Calculated properties

We ran MACE-MPA-0 (machine-learned potential) on the (110) surface plane of AgZrHfMg (P4mm) (thickness t = 4.5 Å) and found that its surface energy is 1.27 J/m².
When the (0001) surface plane of Pt₃Cr (P6₃/mmc) (thickness t = 4.5 Å) is calculated with MACE-MPA-0 (machine-learned potential), the surface energy is 1.64 J/m².
When the (100) surface plane of Pd₈Fe₂Cr (C2/m) (thickness t = 13.2 Å) is calculated with r2SCAN+rVV10 (remark: not the ground state; doubtful: it includes the strain energy of another functional's geometry), the surface energy is 2.23 J/m².
When the (010) surface plane of wolframite-type NbScO₄ (P2/c) (thickness t = 17.0 Å) is calculated with PBEsol (remark: doubtful: the cells may differ in a second way, such as a distortion that only some of them made, so their differences needn't come from the stated change), the surface energy is 0.86 J/m².
We ran PBEsol on the (11-20) surface of AuInBi (P3m1) (9.4 Å film) and found that its surface energy is 0.60 J/m².
When the (100) surface plane of CuClI (P1̄) (thickness t = 12.0 Å) is calculated with PET-MAD-S 1.6 (machine-learned potential), the surface energy is 0.27 J/m².
We ran SCAN+rVV10 on the (001) surface plane of MoSi₂O₆ (C2/c) (thickness t = 9.7 Å) (remark: doubtful: it includes the strain energy of another functional's geometry) and found that its surface energy is 2.01 J/m².
When the (10-10) surface of Sc4Rh2AuCu (R-3m) (4.0 Å film) is calculated with PBEsol, the surface energy is 1.58 J/m².
We ran r²SCAN on the (100) surface plane of Zn₅MgO₆ (C2/m) (thickness t = 19.1 Å) and found that its surface energy is 0.87 J/m².
When the (112̄0) surface plane of ScTe (P6₃/mmc) (thickness t = 10.2 Å) is calculated with SevenNet-l3i5 (machine-learned potential), the surface energy is 0.52 J/m².
We ran LDA on the (100) surface plane of UAsS (P4/nmm) (thickness t = 9.5 Å) (remark: doubtful: it includes the strain energy of another functional's geometry) and found that its surface energy is 1.48 J/m².
We ran r²SCAN on the (100) surface plane of Cu₄Au₃Rh (C2/m) (thickness t = 10.0 Å) and found that its surface energy is 1.56 J/m².
When the (100) surface plane of YLa₂Mg (I4̄m2) (thickness t = 4.9 Å) is calculated with HSE06 (remark: doubtful: it includes the strain energy of another functional's geometry), the surface energy is 0.69 J/m².
We ran PET-OMat-S (machine-learned potential) on the (101̄0) surface plane of Al₃Co₂Ti₃ (P6̄2m) (thickness t = 11.6 Å) and found that its surface energy is 2.18 J/m².
When the (112̄0) surface plane of GaNiV (P6₃/mmc) (thickness t = 4.1 Å) is calculated with MACE-MPA-0 (machine-learned potential), the surface energy is 1.65 J/m².
We ran PET-OMat-S (machine-learned potential) on the (101̄0) surface plane of MgSr₂S₃ (P3̄m1) (thickness t = 7.0 Å) and found that its surface energy is 0.70 J/m².